## SiCl3N(C(CH3)(NCH3))(CH3)* → SiCl2N(C(CH3)(NCH3))(CH3)* + Cl* on the Ru/Si-terminated (110) surface of CsCl-type RuSi
optB88-vdW//rev-vdW-DF2 results
remark: the same calculation in rev-vdW-DF2 missed its lab check
ETS − E(gas-phase reactant): -0.06 eV

## NH3* dissociation to NH2* and H* on the Ir(111) surface with 1.2 preadsorbed EtCp ligands per nm², A = 1.61 nm²
optB88-vdW//rev-vdW-DF2 results
remark: the same calculation in rev-vdW-DF2 missed its lab check on clean surfaces' barriers; any barrier to entering the layer is left out
ETS − E(gas-phase reactant): 0.19 eV